BaMoF6 in P-1 | r2SCAN+U and HSE06 | electronic contribution to the dielectric constant 2.48 | ε_0 − ε_∞ 6.61 | refractive index 1.57 | birefringence 0.053 | R (below E_g) 0.050 | electronic contribution to the polarizability 9.17 Å³ per formula unit